When the (001) face of tetragonal AlGa4ZnIr6 (space group P4mm, no. 99) is calculated with r2SCAN, the surface formation energy is 1.7 J m-2.

When tetragonal Al17Zn6LiTe32 (space group P-4, no. 81) is calculated with HSE06, the calculated VBM–CBM gap is 2.5 eV.

We ran r²SCAN+rVV10 on the (111) face of orthorhombic Sr3BSbN2 (space group Pnma, no. 62) (remark: may be polar) and found that its surface formation energy is 0.8 J m-2.

When the (010) surface of TiSi39C40 (space group Pm) is calculated with r2SCAN, the surface formation energy is 2.8 J m-2.